DFT results

transition-state theory on r2SCAN+rVV10 predicts that TiI4 adsorbed on a full inhibitor layer of aniline (bound by aniline → C6H6N* + ½ H2; 5.4 per nm²) on bare Cu(111) slab (at a gas pressure of 10 Pa, in a 1.48 nm² simulation cell) (remark: not checked against measurements; with estimated vibrations) has a log10(equilibrium coverage) of the molecularly adsorbed species at 400 °C, as a fraction of sites and with reactions neglected of -11.0.
transition-state theory on HSE06-D3(BJ)//r2SCAN+rVV10 gives the reaction [C6H4N3]* + HfCp(NMe2)3 → NMe2* + [C6H4N3]Hf(C5H5)(NMe2)2* (HfCp(NMe2)3 = (cyclopentadienyl)tris(dimethylamido)hafnium) at a full inhibitor layer of benzotriazole (bound by benzotriazole + OH* → C6H4N3* + H2O; 4.2 per nm²) on a-HfO₂ slab with 6.7 surface OH per nm² (at a gas pressure of 10 Pa, in a 1.19 nm² simulation cell) (remark: not checked against measurements; a higher saddle may lie on the way; a product has no bond to the surface, and might desorb; from a constrained structure, not a true saddle; one patch of a glass that a learned potential made; with estimated vibrations) a log10 of the net turnover frequency in s⁻¹ at 150 °C, neglecting competing reactions of -33.4, a log10 of the net turnover frequency in s⁻¹ at 250 °C, neglecting competing reactions of -28.4 and a log10 of the net turnover frequency in s⁻¹ at 350 °C, neglecting competing reactions of -25.0.
rev-vdW-DF2//r2SCAN+rVV10 gives an inhibitor layer of pinacolborane (bound by HBpin → BC6H12O2* + ½ H2) on bare W(110) slab (1.48 nm² surface unit cell) (remark: r2SCAN+rVV10 missed its lab check on layers' densities and losses) a saturated surface coverage, with filling stopped when sites run out or the energy gain per further molecule is more than 1.6 eV below that of the first of 2.7 molecules per nm².
transition-state theory on r2SCAN+rVV10 predicts that (cyclopentadienyl)indium adsorbed on a full inhibitor layer of butanethiol (bound by BuSH → C4H9S* + ½ H2; 5.6 per nm²), less one molecule per cell, on bare TiN(100) slab (1.78 nm² surface unit cell) (remark: not checked against measurements; its electronic state is in doubt; the reference layer relaxed to a lower form; with estimated vibrations) has a log10 of the molecular desorption rate constant in s⁻¹ at 150 °C of 12.9.
transition-state theory on r2SCAN+rVV10 gives the reaction O-H* + Ru(acac)3 → O-Ru(acac)2* + Hacac (Ru(acac)3 = tris(acetylacetonato)ruthenium) at a full inhibitor layer of (dimethylamino)trimethylsilane (bound by SiMe3(NMe2) + H* → SiC3H9* + C2H7N; 2.8 per nm²), less one molecule per cell, on a-SiO₂ slab with 4.1 surface OH per nm² (at a gas pressure of 10 Pa, in a 1.45 nm² simulation cell) (remark: not checked against measurements; from a constrained structure, not a true saddle; one patch of a glass that a learned potential made; the slab has a lower form; the top may be a constrained point on the way into the layer; with estimated vibrations) a log10 of the probability of reaction per gas-surface collision at 250 °C of -17.0.
rev-vdW-DF2//r2SCAN+rVV10 predicts that the reaction C5H14NSi* → CH2* + C4H12NSi* at a full inhibitor layer of (dimethylamino)trimethylsilane (bound by SiMe3(NMe2) → SiC5H14N* + ½ H2; 2.2 per nm²) on bare Ru(101̄0) slab (0.92 nm² surface unit cell) (remark: r2SCAN+rVV10 missed its lab check on layers' densities and losses; its electronic state is in doubt; r2SCAN+rVV10's magnetism here may be an artefact; the products may lie far above their lowest places) has a reaction energy before product desorption of -0.29 eV.